When germanium monophosphide [R3m, rhombohedral] is calculated with r2SCAN+rVV10, the interband onset is 2.07 eV, the sunlight absorbed by an opaque piece is 66 %, the daylight through a 10 nm film is 52 %, the width of hyperbolic range is 0.00 eV and the mean interband ε2 from 800 to 2500 nm is 0.03.

We ran r2SCAN on ordered ZnIn0.5Ga4.5 [P6/mmm, hexagonal] and found that its nearest neighbours (Zn–Ga) is 2.40 Å, its nearest neighbours (Ga–Ga) is 2.68 Å and its nearest neighbours (In–Ga) is 3.28 Å.

We ran r2SCAN on Sc4IrIn3 [P4/mmm, tetragonal] and found that its interband ε2 (3 eV) is 14 and its interband ε2 (5 eV) is 12.

When Na2CuRhO4 [P2/m, monoclinic] is calculated with r2SCAN, the log moment slope with log volume is 0.03 and the hydrostatic bulk modulus is 127 GPa.

We ran r2SCAN on cobalt distannide [I4/mcm, tetragonal] and found that its permittivity at 633 nm (ε1) is 5.1 and its permittivity at 633 nm (ε2) is 23.

When BaCuAsSe3 [P21/m, monoclinic] is calculated with r2SCAN+rVV10, the mean Bader charge (Ba) is 1.41 e, the mean Bader charge (Cu) is 0.31 e, the mean Bader charge (As) is 0.72 e and the mean Bader charge (Se) is -0.81 e.

When HfS2Br2 [P-1, triclinic] is calculated with r2SCAN+rVV10, the electrons per atom (filled shells, Hf 5d) is 2.7, the electrons per atom (filled shells, S 3p) is 4.2, the band centre from the valence band top (filled shells, S 3p) is -3.21 eV, the electrons per atom (filled shells, Br 4p) is 5.3 and the band centre from the valence band top (filled shells, Br 4p) is -2.71 eV.

We ran r2SCAN on BaMgIn2Ga2 [P-3m1, trigonal] and found that its reflectance (450 nm) is 64 %, its reflectance (550 nm) is 66 %, its reflectance (633 nm) is 67 % and its reflectance (650 nm) is 67 %.

When MgCuAl [Imma] is calculated with r2SCAN, the states at the Fermi level is 0.20 per eV per atom.

We ran r2SCAN+rVV10 on In2Bi [Immm, orthorhombic] and found that its electrons per atom (filled shells, In 5s) is 1.3, its band centre from the Fermi level (filled shells, In 5s) is -4.96 eV, its electrons per atom (filled shells, In 5p) is 1.8, its electrons per atom (filled shells, Bi 6s) is 1.7, its band centre from the Fermi level (filled shells, Bi 6s) is -10.77 eV and its electrons per atom (filled shells, Bi 6p) is 3.1.

We ran r2SCAN+rVV10 on ordered Ba0.25Sr0.5Ca0.25Se [P2/m, monoclinic] and found that its bulk modulus is 46 GPa.

We ran r2SCAN on NaMnHfS3 [P21/m, monoclinic] and found that its sizes of spin moments (with spin-orbit coupling, Mn) is 3.61 μB and its sizes of spin moments (with spin-orbit coupling, Hf) is 0.22 μB.

We ran r2SCAN+U on BaSr2Cu3O6 [P4/mmm, tetragonal] and found that its formation energy is -1.85 eV per atom.

When Ba2MgAlSi2 [Ibam, orthorhombic] is calculated with r2SCAN, the magnetic moment is 0.11 μB per atom.

When KTb(CO3)2 [C2/c, monoclinic] is calculated with r2SCAN, the electron density of states mass is 1.4 m_e, the effective density of conduction states at 300 K is 4e+19 per cm³, the distance to the next conduction band is 0.27 eV, the hole mass is 3.5 m_e, the hole density of states mass is 4.7 m_e and the effective density of valence states at 300 K is 2.5e+20 per cm³.

We ran r2SCAN on ordered Zr0.5Ti0.5Ni [P21/m, monoclinic] and found that its elastic constant (C44) is 72.7 GPa, its elastic constant (C55) is 18.6 GPa, its elastic constant (C66) is 83.8 GPa, its elastic constant (C15) is 14.0 GPa, its elastic constant (C25) is 5.5 GPa and its elastic constant (C35) is -19.4 GPa.